Formula  Space group  System  Theory  Result
HfVN2  #187  (11-20) face, film 7.3 angstroms in thickness  DFT (r2SCAN)  density of states within about 0.2 eV of the Fermi energy 0.519 states/eV per atom
cubic dititanium carbide  -  (001) face, film 4.3 angstroms in thickness  DFT (PBEsol)  WF 3.82 eV